[r2SCAN molecular dynamics] (100) face of Si0.5Ge0.5, 2×1 reconstructed and covered with one hydrogen per dimer atom, after gaining 0.8 HF units per square nanometer, recoil ejection of GeH2 from the surface, kick along the outward normal to the group GeH2 as a whole, which has 1 Ge-Si and 1 Ge-Ge bonds to the surface and whose Ge lies 1.38 Å below the highest atom, 1.22 nm² cell at 0 K, one trajectory after a recoil of 5.391 eV: force on the GeH2 group directed back towards the surface at 494.8 fs = 0.03 eV/Å